DFT results

Compound, Symmetry, System, Theory, Remark, Result
cubic calcium platinum silicide (CaPtSi), P213, "(001)-oriented surface, 9.5 Å film", DFT (PBEsol), -, DOS within ~0.2 eV of EF 0.589 states/eV per atom
hexagonal WO3, P63/mcm, "Cl_{O} defect (next to 1 W), 1 in 18", AM05, doubtful: it includes the strain energy of another functional's geometry, substitution energy E_sub 1.66 eV
trigonal Zn5CdSeTe5, P3m1, "Sb_{Se} defect, 1 in 4", r2SCAN meta-GGA, "doubtful: the moment doesn't fit the electron count, so bands are partly filled on this k-mesh", net spin magnetization integrated over the cell 0.778 Bohr magnetons; highest spin moment of any atom 0.183 Bohr magnetons
orthorhombic Zr6N2O, Pnnm, "(001)-oriented surface, 9.7 Å film", HSE06 hybrid DFT, -, E_vac − EF 2.86 eV
tetragonal intermetallic Nb5W4Al, P4/mmm, "V_{Nb}⁰ defect (next to 4 Al, 6 Nb and 4 W), 40-atom cell", r2SCAN meta-GGA, -, average outward movement of the atoms coordinating the defect site -0.053 Å; largest host-atom relaxation distance 0.188 Å
monoclinic vanadium molybdenum nitride (V3Mo5N8), P2/m, "neutral vanadium-on-Mo antisite (site 1 of 4), 32-atom cell, from the pure elements", optB88-vdW, doubtful: it includes the strain energy of another functional's geometry, ΔEf -1.61 eV
Ni3Si4, C2/m, "(010) surface, 5.4 Å film", DFT-LDA, -, E_vac − EF 5.08 eV
TiPtGe2, Pmc21, -, DFT (PBEsol), -, E_form -0.50 eV/atom
monoclinic Cd4Te2SSe, Cm, -, HSE06 hybrid DFT, -, energy relative to the composition-weighted average of Cd4S3Se and Cd4Te3Se in their Cm forms 20.57 meV per atom
D022 NbPd3, I4/mmm, -, OFR2, -, DOS within ~0.4 eV of EF 0.510 states/eV per atom
monoclinic ZrKSe2F, P21/m, "(010)-oriented surface, 7.7 Å film", HISS, -, EA 2.99 eV
hafnium telluride (HfTe5), -, "Hf_{Te}⁰ defect (site 5 of 5) in a sheet, 30-atom cell, Hf-rich", HSE06 hybrid DFT, doubtful: a label or description may not fit the structure that was computed, ΔEf -1.72 eV
monoclinic intermetallic Mg2YCu9, C2/m, "Cu_{Mg}⁰ defect, 36-atom cell", DFT (PBEsol), -, DOS within ~0.4 eV of EF 0.419 states/eV per atom
orthorhombic scandium gallium oxide (Sc3GaO), Cmcm, "(110)-oriented surface, 9.5 Å film", r2SCAN meta-GGA, -, DOS within ~0.2 eV of EF 0.845 states/eV per atom
monoclinic intermetallic Mo12PtAg2Al, P2/m, "Mo_{Ag}⁰ defect (site 1 of 2), 32-atom cell, from the pure elements", SevenNet-0 (machine-learned potential), -, ΔEf -1.42 eV
orthorhombic RuSbP, Pmn21, "(010)-oriented surface, 11.1 Å film", MGGAC, -, E_vac − EF 4.62 eV